{"compound": "amorphous InGaZnO₄ generated with a cooling rate of 270 K/ps", "system": "O atom (bonded to 1 Ga and 3 Zn; to 1 In and 3 Zn without the defect; 2.50 Å from the defect) at an O vacancy (charge 0; the missing O was bonded to 2 In and 1 Ga; nearest metals Ga at 1.1 Å, In at 2.0 Å, In at 3.0 Å, Zn at 3.2 Å and In at 3.6 Å)", "method": "r2SCAN meta-GGA", "remark": "not checked against measurements; a learned potential made the glass; includes a lasting rearrangement of the glass; with the core hole its sign may differ", "initial-state O 1s core-level binding energy shift relative to the O average in the defect-free film [eV]": -0.20, "ΔE_B(O 1s, initial state) with respect to the same site in the defect-free cell [eV]": -0.15}